First-principles data

Ba<sub>2</sub>TaN<sub>3</sub> (barium tantalum nitride) (C2/c, #15), (001) facet, terminated by N over Ba / r²SCAN / position of filled surface states above the valence band edge 0.33 eV / isotropic part of the surface stress tensor (positive for tension) 1.1 N/m
Sr2ScAlSe5 (Cmc21), (100) surface, ending in half a plane of Sr2ScAlSe5 over Sr2ScAlSe5 / r²SCAN+rVV10 / position of filled surface states above the valence band edge 0.19 eV / isotropic part of the surface stress tensor (positive for tension) 0.1 N/m
Cs2TeO4 (Pnma), (101) surface, ending in 2 O over Cs / r²SCAN / position of filled surface states above the valence band edge 0.51 eV / isotropic part of the surface stress tensor (positive for tension) 0.0 N/m
Pd<sub>2</sub>P<sub>2</sub>O<sub>7</sub> (001) (C2/c, #15), terminated by half a plane of Pd over 2 O / r²SCAN / position of filled surface states above the valence band edge 0.17 eV / depth of empty surface states below the conduction band minimum 0.12 eV / isotropic part of the surface stress tensor (positive for tension) 0.2 N/m
CoCr2Se4 (C2/m), (110) surface, ending in Se over Cr / r²SCAN / position of filled surface states above the valence band edge 0.10 eV / isotropic part of the surface stress tensor (positive for tension) 0.6 N/m
rock-salt MnO (110), terminated by MnO over MnO / r²SCAN+U / position of filled surface states above the valence band edge 0.59 eV / depth of empty surface states below the conduction band minimum 0.73 eV / isotropic part of the surface stress tensor (positive for tension) 2.4 N/m
Sr<sub>4</sub>NiO<sub>6</sub> (strontium nickel oxide) (R-3c, #167), (10-11) facet, terminated by half a plane of Ni over O / r²SCAN+U / position of filled surface states above the valence band edge 0.25 eV / depth of empty surface states below the conduction band minimum 1.39 eV / isotropic part of the surface stress tensor (positive for tension) 0.0 N/m
C<sub>12</sub>H<sub>10</sub>Dy<sub>2</sub>O<sub>16</sub> (1-10) (P-1, #2), terminated by HO over H and H / r²SCAN+rVV10 (remark: 4f levels left out) / position of filled surface states above the valence band edge 0.23 eV / isotropic part of the surface stress tensor (positive for tension) 0.7 N/m
Sr<sub>2</sub>Sn(OH)<sub>8</sub> (010) (P2<sub>1</sub>/c, #14), terminated by H over O / r²SCAN / position of filled surface states above the valence band edge 0.30 eV / isotropic part of the surface stress tensor (positive for tension) 0.5 N/m
alpha-ZnP<sub>2</sub>O<sub>6</sub> (100), terminated by half a plane of Zn over O / r²SCAN / position of filled surface states above the valence band edge 0.27 eV / depth of empty surface states below the conduction band minimum 0.90 eV / isotropic part of the surface stress tensor (positive for tension) -0.6 N/m
BaLaCuSe<sub>3</sub> (barium lanthanum copper selenide) (Pnma, #62), (001) facet, terminated by Ba over Se / r²SCAN+rVV10 / position of filled surface states above the valence band edge 0.19 eV / isotropic part of the surface stress tensor (positive for tension) -0.6 N/m
CaMgSnO4 (Imma), (110) surface, ending in half a plane of Ca over 2 O / r²SCAN / position of filled surface states above the valence band edge 0.31 eV / isotropic part of the surface stress tensor (positive for tension) 0.9 N/m
vacancy-ordered double perovskite Rb<sub>2</sub>ZrCl<sub>6</sub> (331) (Fm-3m, #225), terminated by 2 Cl (out of RbCl<sub>3</sub>) over RbCl (out of RbCl<sub>3</sub>) and Zr / r²SCAN+rVV10 / position of filled surface states above the valence band edge 0.10 eV / isotropic part of the surface stress tensor (positive for tension) 0.0 N/m
Sr4AlRuO8 (Cmmm), (101) surface, ending in Sr4AlRuO8 over Sr4AlRuO8 / r²SCAN / position of filled surface states above the valence band edge 0.77 eV / depth of empty surface states below the conduction band minimum 0.11 eV / isotropic part of the surface stress tensor (positive for tension) 1.8 N/m
GaRhO3 (R-3), (10-14) surface, ending in O over 2 O / r²SCAN / position of filled surface states above the valence band edge 1.02 eV / depth of empty surface states below the conduction band minimum 0.56 eV / isotropic part of the surface stress tensor (positive for tension) 2.2 N/m
Mg2SnO4 (P4122), (110) surface, ending in half a plane of Mg over MgO2 / r²SCAN / position of filled surface states above the valence band edge 0.60 eV / isotropic part of the surface stress tensor (positive for tension) 0.5 N/m